Relaxed structures from a DFT study of Na on Ga's site at the perfect basal screw dislocation in GaN (P63mc)

They can include metastable forms and reference structures, such as a clean host or a free molecule. Learned potentials proposed many of the starting structures, and made any amorphous part.

The defect in the dipole's cell (Ga287N288Na, charge -2), relaxed in r2SCAN:
576
Lattice="16.6421 -15.5336 1.5917 16.5744 15.5336 -1.592 0 0 12.7345" pbc="T T T"
N 23.264 7.444 -0.676
Ga 10.362 8.088 -0.634
N 12.204 7.444 -0.48
Ga 21.43 8.088 -0.51
N 21.433 10.044 -0.49
Ga 12.212 10.659 -0.49
N 21.421 4.876 -0.407
Ga 12.217 5.498 -0.422
N 17.734 7.457 -0.406
Ga 15.894 8.092 -0.4
N 15.898 10.039 -0.401
Ga 17.733 10.681 -0.394
Ga 21.405 2.917 -0.256
N 15.901 4.861 -0.318
Ga 17.738 5.507 -0.326
N 17.736 12.63 -0.318
Ga 15.891 13.268 -0.293
N 12.203 2.258 -0.188
Ga 15.893 2.913 -0.151
N 17.722 2.274 -0.143
N 15.921 -0.319 0.128
N 21.364 -0.333 0.131
Ga 17.753 0.325 0.096
Ga 12.241 0.313 0.178
Ga 23.193 0.301 0.21
N 3.865 2.273 0.213
Ga 29.722 2.893 0.243
N 17.765 -2.905 0.306
Ga 15.93 -2.269 0.29
N 12.245 -2.921 0.388
Ga 21.454 -2.274 0.376
N 10.431 -0.329 0.378
N 25.992 2.235 0.42
Ga 10.413 -2.274 0.535
Ga 23.303 -4.868 0.617
N 23.268 -2.945 0.55
Ga 7.611 2.899 0.56
N 7.614 4.846 0.606
N 10.405 -5.501 0.662
Ga 26.047 5.473 0.66
N 27.008 -5.503 0.926
Ga 6.699 -4.852 0.945
N 9.43 7.435 0.942
Ga 24.201 8.081 0.894
N 6.69 -2.894 0.969
Ga 27.028 -2.282 1.018
N 27.121 -0.43 1.01
Ga 24.213 2.868 1.049
N 24.211 4.845 0.994
Ga 9.444 5.489 0.958
N 20.496 7.461 1.095
Ga 13.133 8.082 1.122
N 13.141 10.019 1.109
Ga 20.501 10.678 1.118
N 28.875 -2.953 1.209
Ga 4.853 -2.273 1.18
N 9.393 2.241 1.24
N 13.145 4.855 1.194
Ga 20.501 5.507 1.188
N 14.974 7.447 1.192
Ga 18.658 8.094 1.179
N 18.661 10.045 1.189
Ga 14.969 10.678 1.193
Ga 6.647 0.347 1.322
N 18.659 4.871 1.271
Ga 14.981 5.5 1.261
N 14.981 12.623 1.284
Ga 18.656 13.267 1.283
N 4.843 -0.321 1.397
Ga 28.796 0.293 1.43
N 20.473 2.274 1.381
Ga 13.135 2.91 1.394
Ga 18.653 2.917 1.427
N 32.549 -0.317 1.471
Ga 1.15 0.328 1.492
N 14.967 2.268 1.456
N 15.002 -13.259 1.747
N 18.671 -0.315 1.714
Ga 15 0.32 1.704
Ga 20.51 0.328 1.715
Ga 18.681 -12.613 1.762
N 24.049 -0.375 1.799
N 13.174 -0.326 1.785
N 28.792 2.254 1.824
Ga 4.797 2.924 1.843
N 18.702 -10.663 1.918
Ga 15.011 -10.038 1.935
N 15.008 -2.911 1.899
Ga 18.694 -2.264 1.888
N 13.182 -10.68 2.012
Ga 20.536 -10.023 1.998
N 15.011 -8.083 1.998
Ga 18.698 -7.438 2.005
N 18.698 -5.489 1.99
Ga 15.011 -4.861 1.992
N 20.526 -2.902 1.981
Ga 13.171 -2.276 1.953
Ga 9.447 0.314 1.96
N 6.593 2.239 2.026
N 20.535 -8.078 2.088
Ga 13.167 -7.454 2.073
N 13.173 -5.5 2.079
Ga 20.542 -4.85 2.052
Ga 24.218 -2.233 2.14
Ga 26.944 2.875 2.062
N 9.46 -8.092 2.25
N 24.241 -5.499 2.241
N 9.463 -2.91 2.168
N 27 4.865 2.202
Ga 6.665 5.489 2.186
Ga 24.238 -7.444 2.288
Ga 9.472 -4.864 2.267
N 7.632 -5.492 2.514
Ga 26.076 -4.822 2.502
N 23.263 7.452 2.504
Ga 10.363 8.091 2.545
N 26.057 -2.881 2.59
Ga 7.64 -2.261 2.551
N 10.387 4.844 2.591
Ga 23.272 5.49 2.595
N 12.203 7.444 2.706
Ga 21.43 8.09 2.672
N 21.432 10.047 2.693
Ga 12.207 10.674 2.689
N 3.922 -2.902 2.771
Ga 29.772 -2.268 2.826
N 7.69 -0.316 2.761
Na 25.994 0.3 2.846
N 23.224 2.266 2.764
Ga 10.377 2.904 2.829
N 21.423 4.878 2.777
Ga 12.217 5.499 2.762
N 17.735 7.457 2.777
Ga 15.894 8.092 2.784
N 15.898 10.039 2.783
Ga 17.734 10.682 2.79
Ga 21.422 2.92 2.932
N 15.902 4.863 2.867
Ga 17.74 5.507 2.857
N 17.737 12.631 2.867
Ga 15.892 13.271 2.892
N 29.792 -0.323 3.005
Ga 3.904 0.338 3.037
N 12.203 2.258 2.996
N 17.724 2.276 3.041
Ga 15.895 2.914 3.033
N 2.086 -0.316 3.056
Ga 31.6 0.322 3.077
N 17.762 -13.258 3.332
N 15.924 -0.318 3.313
Ga 17.758 0.328 3.284
Ga 23.276 0.344 3.342
Ga 15.923 -12.62 3.35
N 21.426 -0.305 3.362
Ga 12.24 0.313 3.361
N 3.865 2.273 3.396
Ga 29.731 2.907 3.414
N 15.943 -10.667 3.513
Ga 17.775 -10.025 3.514
N 17.768 -2.902 3.491
Ga 15.932 -2.268 3.474
N 21.467 -10.661 3.59
Ga 12.245 -10.041 3.625
N 17.775 -8.075 3.591
Ga 15.933 -7.444 3.588
N 15.936 -5.493 3.585
Ga 17.776 -4.852 3.572
N 12.245 -2.922 3.571
Ga 21.472 -2.252 3.566
N 10.43 -0.329 3.561
N 12.243 -8.08 3.672
Ga 21.469 -7.439 3.691
N 21.47 -5.492 3.66
Ga 12.243 -4.872 3.676
Ga 10.413 -2.275 3.718
N 26.015 2.483 3.707
Ga 7.61 2.901 3.743
Ga 10.395 -7.466 3.831
N 10.404 -5.503 3.845
Ga 23.312 -4.835 3.807
N 23.296 -2.892 3.763
N 7.614 4.848 3.788
Ga 26.05 5.451 3.845
N 23.303 -8.095 3.858
N 27.011 -5.5 4.104
Ga 6.7 -4.854 4.129
Ga 9.444 5.491 4.14
N 9.43 7.439 4.124
Ga 24.205 8.074 4.079
N 6.69 -2.895 4.152
Ga 27.035 -2.207 4.249
Ga 24.243 2.929 4.244
N 24.191 4.901 4.19
N 20.497 7.464 4.279
Ga 13.131 8.09 4.304
N 13.137 10.031 4.291
Ga 20.501 10.68 4.301
N 28.867 -2.932 4.389
Ga 4.853 -2.273 4.363
N 9.392 2.242 4.423
N 13.145 4.855 4.377
Ga 14.98 5.503 4.444
Ga 20.504 5.51 4.371
N 14.972 7.451 4.375
Ga 18.659 8.095 4.362
N 18.661 10.046 4.373
Ga 14.969 10.681 4.375
Ga 6.646 0.347 4.505
N 18.66 4.875 4.456
N 14.979 12.625 4.469
Ga 18.656 13.269 4.467
N 27.19 -0.371 4.626
N 4.842 -0.321 4.58
N 14.966 2.269 4.639
N 20.473 2.286 4.566
Ga 13.135 2.91 4.577
Ga 18.653 2.923 4.61
N 32.548 -0.313 4.653
Ga 1.151 0.329 4.673
Ga 28.888 0.327 4.659
N 15.006 -13.259 4.928
Ga 18.681 -12.612 4.944
N 18.681 -0.311 4.9
Ga 14.999 0.32 4.887
Ga 20.517 0.346 4.905
N 13.174 -0.326 4.968
N 28.843 2.289 5.019
Ga 4.796 2.924 5.026
N 18.703 -10.661 5.099
Ga 15.012 -10.033 5.117
N 15.008 -2.909 5.082
Ga 13.171 -2.277 5.136
Ga 18.698 -2.261 5.072
N 24.311 -0.299 5.128
Ga 9.446 0.314 5.143
N 13.183 -10.666 5.194
Ga 20.538 -10.02 5.18
N 15.014 -8.078 5.181
Ga 18.699 -7.436 5.188
N 18.701 -5.487 5.172
Ga 15.012 -4.859 5.175
Ga 20.545 -4.846 5.234
N 20.53 -2.898 5.163
N 6.592 2.239 5.208
Ga 27.009 2.965 5.219
N 20.538 -8.074 5.269
Ga 13.171 -7.447 5.253
N 13.175 -5.495 5.262
N 9.464 -8.096 5.436
N 24.24 -5.498 5.424
Ga 9.472 -4.865 5.449
N 9.462 -2.91 5.352
Ga 24.261 -2.236 5.357
N 27.014 4.918 5.432
Ga 6.665 5.489 5.368
Ga 24.236 -7.444 5.47
N 7.633 -5.494 5.699
Ga 26.079 -4.845 5.681
Ga 7.64 -2.261 5.733
N 23.262 7.464 5.699
Ga 10.364 8.087 5.73
N 26.063 -2.916 5.779
N 10.387 4.845 5.773
Ga 23.268 5.504 5.786
N 7.689 -0.315 5.944
N 23.208 2.263 5.948
Ga 12.218 5.5 5.944
N 12.204 7.445 5.888
Ga 21.428 8.095 5.857
N 21.432 10.05 5.877
Ga 12.204 10.681 5.872
N 3.922 -2.901 5.955
Ga 29.774 -2.252 6.006
Ga 26.104 0.342 5.99
Ga 10.377 2.904 6.011
N 15.901 4.865 6.05
N 21.423 4.885 5.967
Ga 17.739 5.509 6.041
N 17.734 7.459 5.961
Ga 15.894 8.094 5.967
N 15.898 10.042 5.966
Ga 17.734 10.682 5.973
Ga 21.416 2.929 6.118
N 17.737 12.631 6.051
Ga 15.893 13.27 6.077
N 2.084 -0.315 6.24
N 29.849 -0.315 6.234
Ga 3.904 0.337 6.221
N 12.202 2.258 6.178
N 17.721 2.277 6.222
Ga 15.892 2.915 6.215
Ga 31.639 0.33 6.282
N 17.765 -13.257 6.515
Ga 15.927 -12.617 6.531
N 15.924 -0.317 6.495
N 21.451 -0.312 6.538
Ga 12.239 0.313 6.544
Ga 17.757 0.33 6.464
Ga 23.276 0.355 6.578
N 3.865 2.273 6.579
Ga 29.761 2.918 6.604
N 15.944 -10.664 6.695
Ga 17.776 -10.025 6.697
N 17.767 -2.902 6.672
Ga 15.932 -2.268 6.656
N 10.429 -0.329 6.744
N 21.466 -10.66 6.773
Ga 12.264 -10.02 6.817
N 17.776 -8.074 6.773
Ga 15.935 -7.442 6.771
N 15.937 -5.491 6.768
N 21.471 -5.49 6.843
Ga 17.777 -4.851 6.755
N 12.245 -2.921 6.755
Ga 21.47 -2.261 6.751
N 26.012 2.269 6.796
N 12.251 -8.066 6.857
Ga 21.469 -7.439 6.874
Ga 12.244 -4.871 6.86
N 23.299 -2.889 6.948
Ga 10.413 -2.275 6.901
Ga 7.61 2.899 6.925
N 23.303 -8.095 7.041
Ga 10.398 -7.461 7.009
N 10.405 -5.5 7.029
Ga 23.314 -4.837 6.991
N 7.614 4.846 6.97
Ga 26.052 5.507 7.037
N 27.012 -5.503 7.289
Ga 6.699 -4.852 7.311
N 6.691 -2.894 7.336
Ga 9.443 5.488 7.323
N 9.429 7.435 7.306
Ga 24.199 8.092 7.267
Ga 27.015 -2.238 7.403
Ga 24.228 2.906 7.419
N 24.217 4.869 7.367
Ga 4.854 -2.273 7.547
N 20.495 7.466 7.464
Ga 13.13 8.092 7.486
Ga 18.657 8.096 7.546
N 13.134 10.036 7.471
Ga 20.501 10.68 7.486
N 28.851 -2.912 7.569
N 27.043 -0.307 7.629
N 9.393 2.242 7.606
N 13.144 4.855 7.56
N 18.658 4.874 7.639
Ga 14.978 5.504 7.627
Ga 20.499 5.513 7.556
N 14.971 7.452 7.558
N 18.661 10.047 7.557
Ga 14.969 10.68 7.559
Ga 6.647 0.347 7.688
N 20.466 2.279 7.745
N 14.973 12.626 7.651
Ga 18.658 13.268 7.651
N 4.843 -0.321 7.763
Ga 28.852 0.319 7.81
N 14.964 2.269 7.821
Ga 13.133 2.91 7.76
Ga 18.648 2.922 7.793
N 32.562 -0.317 7.855
Ga 1.16 0.329 7.866
N 15.028 -13.253 8.12
Ga 18.682 -12.612 8.128
N 13.171 -0.326 8.15
N 18.682 -0.313 8.077
Ga 14.995 0.32 8.068
Ga 20.517 0.34 8.082
N 28.824 2.273 8.185
Ga 4.796 2.923 8.209
N 18.702 -10.661 8.283
Ga 15.023 -10.03 8.305
N 15.007 -2.91 8.264
N 20.526 -2.903 8.342
Ga 13.17 -2.276 8.319
Ga 18.694 -2.264 8.254
N 24.283 -0.306 8.337
Ga 9.446 0.314 8.327
N 13.196 -10.662 8.385
Ga 20.537 -10.022 8.362
N 15.016 -8.076 8.366
Ga 13.172 -7.446 8.442
Ga 18.699 -7.438 8.371
N 13.174 -5.495 8.449
N 18.699 -5.489 8.355
Ga 15.012 -4.86 8.358
Ga 20.542 -4.851 8.418
N 6.593 2.239 8.392
Ga 26.988 2.909 8.371
N 20.537 -8.076 8.45
N 9.463 -2.908 8.536
N 9.46 -8.07 8.627
N 24.241 -5.5 8.607
Ga 9.473 -4.862 8.633
Ga 24.248 -2.247 8.554
N 26.998 4.863 8.586
Ga 6.664 5.484 8.551
Ga 24.236 -7.447 8.653
N 7.632 -5.484 8.885
Ga 26.079 -4.847 8.864
Ga 7.64 -2.261 8.917
N 23.263 7.45 8.878
Ga 10.364 8.082 8.912
N 26.066 -2.908 8.951
N 10.387 4.844 8.957
Ga 23.271 5.489 8.966
Ga 21.429 8.091 9.042
N 3.923 -2.901 9.139
N 7.69 -0.315 9.128
N 23.198 2.249 9.125
N 21.424 4.88 9.146
Ga 12.218 5.498 9.127
N 12.205 7.443 9.069
N 17.733 7.459 9.144
N 15.897 10.04 9.149
N 21.433 10.047 9.061
Ga 12.203 10.675 9.06
Ga 29.769 -2.262 9.195
Ga 26.045 0.324 9.188
Ga 10.377 2.903 9.195
N 15.899 4.864 9.232
Ga 17.736 5.509 9.224
Ga 15.893 8.093 9.151
Ga 17.734 10.681 9.157
N 17.736 12.631 9.233
Ga 21.406 2.923 9.299
Ga 15.892 13.27 9.26
N 2.093 -0.317 9.428
N 29.791 -0.32 9.389
Ga 3.909 0.338 9.406
N 12.203 2.258 9.362
N 17.716 2.276 9.404
Ga 15.889 2.915 9.398
Ga 31.607 0.321 9.457
Ga 17.747 0.328 9.64
N 17.771 -13.257 9.704
Ga 15.934 -12.617 9.725
N 15.917 -0.32 9.674
N 21.43 -0.321 9.717
Ga 12.24 0.313 9.728
Ga 15.928 -2.269 9.839
Ga 23.252 0.341 9.793
N 3.868 2.273 9.765
Ga 29.739 2.903 9.789
N 15.948 -10.665 9.884
Ga 17.779 -10.026 9.883
Ga 17.774 -4.855 9.938
N 12.246 -2.92 9.94
N 17.763 -2.906 9.852
Ga 21.458 -2.271 9.935
N 10.43 -0.328 9.928
N 21.465 -10.662 9.956
Ga 12.255 -10.037 9.996
N 12.243 -8.08 10.041
N 17.776 -8.076 9.958
Ga 15.935 -7.444 9.957
N 15.935 -5.493 9.952
N 21.466 -5.499 10.026
Ga 12.245 -4.868 10.046
N 25.994 2.258 9.954
Ga 21.467 -7.446 10.057
N 23.286 -2.905 10.125
Ga 10.413 -2.273 10.086
Ga 7.61 2.899 10.11
N 23.302 -8.102 10.221
Ga 10.399 -7.451 10.2
N 10.406 -5.495 10.215
Ga 23.308 -4.851 10.176
N 7.613 4.847 10.155
Ga 26.049 5.48 10.212
Ga 24.2 8.081 10.449
N 27.012 -5.51 10.469
Ga 6.699 -4.849 10.498
N 6.691 -2.892 10.521
N 24.213 4.856 10.547
Ga 9.445 5.487 10.508
N 9.432 7.434 10.492
Ga 27.007 -2.259 10.597
Ga 24.209 2.893 10.605
N 20.495 7.462 10.646
Ga 4.854 -2.272 10.731
N 27.017 -0.327 10.74
N 13.144 4.855 10.744
Ga 20.499 5.51 10.739
N 14.973 7.449 10.742
Ga 13.131 8.084 10.669
Ga 18.657 8.094 10.73
N 13.138 10.024 10.652
N 18.661 10.045 10.74
Ga 14.969 10.678 10.743
Ga 20.501 10.678 10.669
N 28.849 -2.92 10.758
N 9.393 2.242 10.791
N 18.657 4.874 10.821
Ga 14.979 5.501 10.812
N 14.978 12.621 10.832
Ga 18.656 13.268 10.834
N 4.845 -0.321 10.949
Ga 6.648 0.347 10.873
N 20.458 2.276 10.924
Ga 13.134 2.909 10.945
N 32.555 -0.317 11.021
Ga 1.155 0.328 11.042
Ga 28.823 0.299 11.006
N 14.966 2.268 11.006
Ga 18.643 2.921 10.975
N 15.009 -13.26 11.3
Ga 18.684 -12.613 11.316
N 13.173 -0.326 11.335
N 18.654 -0.319 11.251
Ga 14.999 0.319 11.253
Ga 20.481 0.334 11.253
N 15.007 -2.911 11.449
Ga 18.688 -2.267 11.435
N 28.804 2.257 11.367
Ga 4.797 2.924 11.395
N 18.703 -10.663 11.469
Ga 15.015 -10.035 11.488
Ga 20.538 -10.025 11.548
N 15.012 -8.081 11.55
N 18.694 -5.493 11.539
Ga 15.011 -4.862 11.543
N 20.514 -2.915 11.521
Ga 13.171 -2.276 11.504
N 24.26 -0.323 11.49
Ga 9.447 0.315 11.511
N 13.184 -10.675 11.565
N 20.536 -8.08 11.635
Ga 13.168 -7.453 11.626
Ga 18.697 -7.441 11.556
N 13.173 -5.501 11.632
Ga 20.538 -4.859 11.601
N 6.594 2.239 11.577
Ga 26.967 2.886 11.567
N 9.463 -2.908 11.72
Ga 24.235 -2.265 11.733
Ga 6.665 5.486 11.738
N 9.462 -8.091 11.804
Ga 24.235 -7.461 11.835
N 24.236 -5.521 11.785
Ga 9.472 -4.861 11.818
N 26.991 4.846 11.762
Ga 26.07 -4.867 12.045
N 7.633 -5.492 12.067
N 26.045 -2.941 12.119
Ga 7.641 -2.259 12.102
N 10.388 4.843 12.142
Ga 23.272 5.481 12.151
N 3.922 -2.902 12.322
N 7.691 -0.315 12.313
N 23.19 2.236 12.299
Ga 29.771 -2.262 12.386
Ga 26.029 0.277 12.393
Ga 10.378 2.903 12.38
N 2.086 -0.316 12.608
N 29.82 -0.324 12.552
Ga 3.904 0.337 12.589
Ga 31.614 0.323 12.631
N 17.763 -13.258 12.885
Ga 15.923 -12.62 12.906
N 15.944 -10.668 13.065
N 21.466 -10.662 13.142
Ga 17.775 -10.027 13.067
N 17.775 -8.077 13.143
Ga 15.933 -7.446 13.141
N 15.935 -5.494 13.137
Ga 17.775 -4.854 13.123
Ga 12.247 -10.048 13.181
N 12.24 -8.088 13.224
Ga 21.464 -7.449 13.242
N 21.457 -5.506 13.211
Ga 12.244 -4.871 13.228
N 23.302 -8.099 13.411
Ga 10.397 -7.46 13.382
